DFT results

With PET-OMat-S (machine-learned potential), we obtain for NiAu₄Cu₃ (Pmmm, no. 47) a frequency of the lowest Γ-point optical mode (negative values denote imaginary frequencies) of 49.38 cm-1. Calculations on C₁₃H₉NSe (P2₁2₁2₁, no. 19) with r2SCAN+D3(BJ) yield a frequency of the lowest Γ-point optical mode (negative values denote imaginary frequencies) of 19.53 cm-1. Calculations on Ca4Au4AlCd (Pmmm) with PET-OMat-S (machine-learned potential) yield a frequency of the lowest Γ-point optical mode (negative values denote imaginary frequencies) of 43.83 cm-1. With PET-OMat-S (machine-learned potential), we obtain for Zr3Si5C8 (P3m1) a frequency of the lowest Γ-point optical mode (negative values denote imaginary frequencies) of 32.67 cm-1. Calculations on CaPbSn2O6 (Fm-3m) with SevenNet-l3i5 (machine-learned potential) yield a frequency of the lowest Γ-point optical mode (negative values denote imaginary frequencies) of -215.4 cm-1. Calculations on ScInGaAlSe6 (R3) with SevenNet-0+D3(BJ) (machine-learned potential) yield a frequency of the lowest Γ-point optical mode (negative values denote imaginary frequencies) of 37.52 cm-1. With rVV10, we obtain for CH₆BF₄N₃ (R3m, no. 160) a frequency of the lowest Γ-point optical mode (negative values denote imaginary frequencies) of 70.65 cm-1. Calculations on Hf₂TaWCr₈ (P-4m2, no. 115) with MACE-MPA-0 (machine-learned potential) yield a frequency of the lowest Γ-point optical mode (negative values denote imaginary frequencies) of 74.50 cm-1. Calculations on SrV₁₀O₁₅ (Cmce, no. 64) (ε_[010] = +2%, uniaxial) with MACE-MPA-0 (machine-learned potential) yield a frequency of the lowest Γ-point optical mode (negative values denote imaginary frequencies) of -195.7 cm-1. Calculations on Ti2Fe (I4/mmm) with PET-OMat-S (machine-learned potential) yield a frequency of the lowest Γ-point optical mode (negative values denote imaginary frequencies) of 200.3 cm-1. With HSE06, we obtain for HfRh4Ag2Si (P4/mmm) a frequency of the lowest Γ-point optical mode (negative values denote imaginary frequencies) of 84.75 cm-1. With MACE-MPA-0 (machine-learned potential), we obtain for MgBeZn₂O₄ (I-42m, no. 121) a frequency of the lowest Γ-point optical mode (negative values denote imaginary frequencies) of 155.1 cm-1. Calculations on C₆H₁₆Al₂Cl₄N₂ (P-1, no. 2) (P = 1.5 GPa) with rVV10 yield a frequency of the lowest Γ-point optical mode (negative values denote imaginary frequencies) of 59.72 cm-1. With PBEsol, we obtain for BaTaP₂ (R-3m, no. 166) a frequency of the lowest Γ-point optical mode (negative values denote imaginary frequencies) of 80.78 cm-1. With PBEsol, we obtain for AgZnBi (C2/m, no. 12) a frequency of the lowest Γ-point optical mode (negative values denote imaginary frequencies) of 45.79 cm-1. With PBEsol, we obtain for Na₂ZnSnCl₆ (R3, no. 146) a frequency of the lowest Γ-point optical mode (negative values denote imaginary frequencies) of 71.11 cm-1.